First-principles data

We ran HSE06 on the B-Cd pair (B_{Ga}–Cd_{Ga}) in wurtzite GaN and found that its E_b (positive if bound) for p-type limit, E_F = E_v is 0.36 eV, its E_b (positive if bound) for E_F = E_v + E_g/2 is 0.24 eV, its E_b (positive if bound) for n-type limit, E_F = E_c is 0.24 eV and its E_b (positive if bound) for neutral pair from neutral constituents is 0.37 eV. We ran HSE06 on the O-vacancy pair (O_{As}–Va_{As}) in zinc-blende AlAs in F-43m (remark: the host may rearrange around O_As–v_As(-1); O_As–v_As can rearrange into a lower defect) and found that its E_b (positive if bound) for O_{As}^{×} + Va_{As}′ ⇌ (O_{As}-Va_{As})′ is 1.20 eV. When Si on Al's site next to a vacancy of O in alpha-Al2O3 in R-3c is calculated with PBE0 (remark: Si_Al–v_O can rearrange into a lower defect; some electrons of Si_Al(-2) may be the host's own), the E_b (positive if bound) for Si_{Al}′′ + Va_{O}^{×} ⇌ (Si_{Al}-Va_{O})′′ is 2.60 eV. When the Mg-Na pair (Mg_{Zn}–Na_{Zn}) in B4 ZnO is calculated with HSE06 (remark: a level of Mg_Zn–Na_Zn(0) may be missing; a level of Na_Zn may be missing), the E_b (positive if bound) for p-type limit, E_F = E_v is 0.07 eV and the E_b (positive if bound) for neutral pair from neutral constituents is 0.07 eV. When the As-S pair (As_{Si}–S_{Si}) in diamond cubic Si in Fd-3m is calculated with r2SCAN, the E_b (positive if bound) for As_{Si}^{•} + S_{Si}^{×} ⇌ (As_{Si}-S_{Si})^{•} is 1.03 eV. When the S-C pair (S_{C}–C_{i}) in cubic diamond (C) is calculated with HSE06 (remark: the host may rearrange around S_C–C_i(0)), the E_b (positive if bound) for S_{C}^{×} + C_{i}^{×} ⇌ (S_{C}-C_{i})^{×} is 5.85 eV. We ran r2SCAN on the Ga-N pair (Ga_{Zr}–N_{O}) in monoclinic ZrO2 in P2_1/c (remark: the host may rearrange around N_O(+3)) and found that its E_b (positive if bound) for Ga_{Zr}′ + N_{O}^{•••} ⇌ (Ga_{Zr}-N_{O})^{••} is 2.57 eV. When the Nb-Zn pair (Nb_{Sn}–Zn_{Sn}) in rutile SnO2 is calculated with r2SCAN, the E_b (positive if bound) for Nb_{Sn}^{•} + Zn_{Sn}′ ⇌ (Nb_{Sn}-Zn_{Sn})^{×} is 0.91 eV and the E_b (positive if bound) for Nb_{Sn}^{•} + Zn_{Sn}′′ ⇌ (Nb_{Sn}-Zn_{Sn})′ is 1.43 eV. When the N-Zn pair (N_{O}–Zn_{Ga}) in ZnGaInO4 in P2/m (an ordered alloy) is calculated with PBE0 (remark: N_O–Zn_Ga(+3) may not be converged; N_O(+4) may not be converged), the E_b (positive if bound) for N_{O}^{••••} + Zn_{Ga}′ ⇌ (N_{O}-Zn_{Ga})^{•••} is 1.74 eV. When the Al-Cl pair (Al_{Zn}–Cl_{Te}) in sphalerite ZnTe is calculated with HSE06 (remark: the host may rearrange around Al_Zn–Cl_Te(0); Al_Zn–Cl_Te can rearrange into a lower defect), the E_b (positive if bound) for neutral pair from neutral constituents is 1.54 eV. We ran HSE06 on P on Se's site next to a vacancy of W in 2H-WSe2 in P63/mmc (remark: P_Se–v_W(0) can rearrange into a lower defect; P_Se–v_W can rearrange into a lower defect) and found that its E_b (positive if bound) for P_{Se}^{×} + Va_{W}^{×} ⇌ (P_{Se}-Va_{W})^{×} is 0.84 eV. When a vacancy of B next to a vacancy of N in BN in F-43m is calculated with PBE0 (remark: v_N can rearrange into a lower defect), the E_b (positive if bound) for Va_{B}^{×} + Va_{N}^{••} ⇌ (Va_{B}-Va_{N})^{••} is 3.13 eV, the E_b (positive if bound) for Va_{B}^{×} + Va_{N}^{•} ⇌ (Va_{B}-Va_{N})^{•} is 2.62 eV, the E_b (positive if bound) for Va_{B}′ + Va_{N}^{•} ⇌ (Va_{B}-Va_{N})^{×} is 3.05 eV and the E_b (positive if bound) for Va_{B}′′ + Va_{N}^{•} ⇌ (Va_{B}-Va_{N})′ is 3.47 eV.